Simulation summary

Within WC, AuAg2In [F222] is found to have an average DOS within approximately ±0.4 eV of the Fermi level of 0.293 states/eV per atom.